DFT results

norsethite BaMg(CO3)2 [No. 167] by r²SCAN → shear modulus 29 GPa, Young's modulus 77 GPa
ZnSnAs2 [No. 160] by r²SCAN+rVV10 → formation energy -0.21 eV per atom [observed: ZnSnAs2 (I-42d): formation enthalpy = -58.6 kJ/mol]
Ag2Ga2Se3S [C2] by r²SCAN → density 5.42 g/cm³, energy above competing phases 2 meV/atom, cohesive energy 3.31 eV/atom
Ca2AlO3Cl [No. 129] by HSE → volume 14.3 Å³ per atom
Ba2S3 [No. 109] by G0W0@r²SCAN (with r²SCAN's spin-orbit coupling added) → calculated least direct gap by G0W0 with spin-orbit coupling 3.37 eV, calculated excess of the least direct gap over the band gap by G0W0 with spin-orbit coupling 0.00 eV
Ba4Au7AlF32 [No. 1] by r²SCAN → density 5.93 g/cm³, energy above competing phases 22 meV/atom, cohesive energy 3.77 eV/atom
rock-salt AgF [Fm-3m] by r²SCAN → net magnetic moment 0.00 μB per atom
ZnHfN2 [No. 156], Ni interstitial (Ni_i) by r²SCAN → binding energy of one added Ni atom -1.62 eV, volume that one added Ni atom takes up 5.2 Å³, change of the cell's net moment with one Ni atom added 0.00 μB